Computed values

Pd3Pt5 (space group P4/mmm) by EAM (force field) => elastic constant C44 80.82 GPa, Poisson's ratio (Voigt–Reuss–Hill average) 0.392, longitudinal sound velocity v_l (polycrystalline) 4.431 km/s, polycrystalline transverse sound velocity 1.871 km/s, Debye temperature from elastic constants 256.4 K
Fe2Ir2O7 (space group Fd-3m) by DFT (PBEsol) (remark: not the ground state) => elastic constant C44 60.26 GPa, highest Γ-point phonon frequency of the simulation cell 773.2 1/cm, maximum local spin moment 3.662 μB, Poisson's ratio (Voigt–Reuss–Hill average) 0.318, longitudinal sound velocity v_l (polycrystalline) 5.746 km/s, polycrystalline transverse sound velocity 2.966 km/s
TaCrAlC (space group P-6m2) by PET-OMat-S (machine-learned potential) => elastic constant C44 122.3 GPa, Poisson's ratio (Voigt–Reuss–Hill average) 0.226, longitudinal sound velocity v_l (polycrystalline) 5.889 km/s, polycrystalline transverse sound velocity 3.504 km/s, Debye temperature from elastic constants 490.5 K
Co6Ge2Si (space group P-62m) by PET-OMat-S (machine-learned potential) => elastic constant C44 94.83 GPa, highest Γ-point phonon frequency of the simulation cell 377.0 1/cm, Poisson's ratio (Voigt–Reuss–Hill average) 0.300, longitudinal sound velocity v_l (polycrystalline) 5.830 km/s, polycrystalline transverse sound velocity 3.117 km/s, Debye temperature from elastic constants 459.5 K
V5MoFe4 (space group P4/mmm) by MACE-MPA-0 (machine-learned potential) => elastic constant C44 78.49 GPa, Poisson's ratio (Voigt–Reuss–Hill average) 0.345, longitudinal sound velocity v_l (polycrystalline) 6.231 km/s, polycrystalline transverse sound velocity 3.033 km/s, Debye temperature from elastic constants 436.3 K
AlMg3Pt2Y3 (space group P-62m) by PET-OMAD-S (machine-learned potential) => elastic constant C44 42.79 GPa, Poisson's ratio (Voigt–Reuss–Hill average) 0.348, longitudinal sound velocity v_l (polycrystalline) 4.038 km/s, polycrystalline transverse sound velocity 1.948 km/s, Debye temperature from elastic constants 234.7 K
calcium zirconate (space group R-3) by rigid-ion Morse (force field) => elastic constant C44 62.76 GPa, Poisson's ratio (Voigt–Reuss–Hill average) 0.312, longitudinal sound velocity v_l (polycrystalline) 7.228 km/s, polycrystalline transverse sound velocity 3.775 km/s, Debye temperature from elastic constants 522.7 K
Ba2La4O9Sr (space group R3) by MACE-MPA-0 (machine-learned potential) => elastic constant C44 18.88 GPa, highest Γ-point phonon frequency of the simulation cell 579.7 1/cm, ΔH_mix relative to Ba3La4O9 (R3) and Sr3La4O9 (R3) -1.140 meV/atom, Poisson's ratio (Voigt–Reuss–Hill average) 0.349, longitudinal sound velocity v_l (polycrystalline) 4.704 km/s, polycrystalline transverse sound velocity 2.265 km/s
Y3Ru2Au (space group P4/mmm) by SevenNet-l3i5 (machine-learned potential) => elastic constant C44 25.61 GPa, Poisson's ratio (Voigt–Reuss–Hill average) 0.378, longitudinal sound velocity v_l (polycrystalline) 4.079 km/s, polycrystalline transverse sound velocity 1.810 km/s, Debye temperature from elastic constants 219.5 K
Mo3V (space group Fm-3m) by DFT (PBEsol) => elastic constant C44 91.40 GPa, Poisson's ratio (Voigt–Reuss–Hill average) 0.312, longitudinal sound velocity v_l (polycrystalline) 6.580 km/s, polycrystalline transverse sound velocity 3.442 km/s, Debye temperature from elastic constants 468.0 K
Al5CoNi2Ru2 (space group P4/mmm) by SevenNet-l3i5 (machine-learned potential) => elastic constant C44 67.53 GPa, Poisson's ratio (Voigt–Reuss–Hill average) 0.341, longitudinal sound velocity v_l (polycrystalline) 6.410 km/s, polycrystalline transverse sound velocity 3.150 km/s, Debye temperature from elastic constants 452.1 K
Bi2La3Se (space group P-3m1) by PET-OMat-S (machine-learned potential) => elastic constant C44 42.73 GPa, Poisson's ratio (Voigt–Reuss–Hill average) 0.283, longitudinal sound velocity v_l (polycrystalline) 3.454 km/s, polycrystalline transverse sound velocity 1.900 km/s, Debye temperature from elastic constants 194.7 K
BaLaTe2 (space group R-3m) by MACE-MPA-0 (machine-learned potential) => elastic constant C44 37.91 GPa, Poisson's ratio (Voigt–Reuss–Hill average) 0.270, longitudinal sound velocity v_l (polycrystalline) 3.541 km/s, polycrystalline transverse sound velocity 1.989 km/s, Debye temperature from elastic constants 195.8 K
Co5Pd (space group P-3m1) by MEAM (force field) => elastic constant C44 88.19 GPa, Poisson's ratio (Voigt–Reuss–Hill average) 0.315, longitudinal sound velocity v_l (polycrystalline) 5.970 km/s, polycrystalline transverse sound velocity 3.102 km/s, Debye temperature from elastic constants 453.9 K
Cs2In3 (space group I4/mmm) by DFT (PBEsol) => elastic constant C44 9.12 GPa, Poisson's ratio (Voigt–Reuss–Hill average) 0.253, longitudinal sound velocity v_l (polycrystalline) 2.530 km/s, polycrystalline transverse sound velocity 1.454 km/s, Debye temperature from elastic constants 141.7 K
NbSiY (space group I4/mmm) by PET-OMat-S (machine-learned potential) => elastic constant C44 59.76 GPa, Poisson's ratio (Voigt–Reuss–Hill average) 0.301
Hf3N3Zr (space group R3m) by SevenNet-0 (machine-learned potential) => elastic constant C44 49.51 GPa, Poisson's ratio (Voigt–Reuss–Hill average) 0.363, longitudinal sound velocity v_l (polycrystalline) 4.745 km/s, polycrystalline transverse sound velocity 2.203 km/s, Debye temperature from elastic constants 310.3 K
Sn3Si5 (space group P3m1) by PET-MAD-S 1.6 (machine-learned potential) => elastic constant C44 23.72 GPa, Poisson's ratio (Voigt–Reuss–Hill average) 0.291, empirical-model Hv 4.604 GPa
ordered Hf0.5Ti1.5BiP (space group P3m1) by MACE-MPA-0 (machine-learned potential) => elastic constant C44 98.77 GPa, Poisson's ratio (Voigt–Reuss–Hill average) 0.276, longitudinal sound velocity v_l (polycrystalline) 4.699 km/s, polycrystalline transverse sound velocity 2.613 km/s, Debye temperature from elastic constants 322.4 K
LiBiZr2O6 (space group R3) by MACE-MPA-0 (machine-learned potential) => elastic constant C44 25.55 GPa, Poisson's ratio (Voigt–Reuss–Hill average) 0.315
AuC2GaTi4 (space group P-6m2) by MACE-MPA-0 (machine-learned potential) => elastic constant C44 51.74 GPa, Poisson's ratio (Voigt–Reuss–Hill average) 0.301, longitudinal sound velocity v_l (polycrystalline) 5.593 km/s, polycrystalline transverse sound velocity 2.986 km/s, Debye temperature from elastic constants 412.8 K
AlBaFSi (space group P4/nmm) by DFT (PBEsol) => elastic constant C44 38.09 GPa, Poisson's ratio (Voigt–Reuss–Hill average) 0.275, longitudinal sound velocity v_l (polycrystalline) 4.708 km/s, polycrystalline transverse sound velocity 2.623 km/s, Debye temperature from elastic constants 314.6 K
Fe3MnNi (space group I4mm) by DFT (PBEsol) => elastic constant C44 139.2 GPa, maximum local spin moment 2.551 μB
ordered ZrNi2In0.5Ga0.5 (space group P-3m1) by MACE-MPA-0 (machine-learned potential) => elastic constant C44 60.59 GPa, Poisson's ratio (Voigt–Reuss–Hill average) 0.313, longitudinal sound velocity v_l (polycrystalline) 5.352 km/s, polycrystalline transverse sound velocity 2.791 km/s, Debye temperature from elastic constants 372.8 K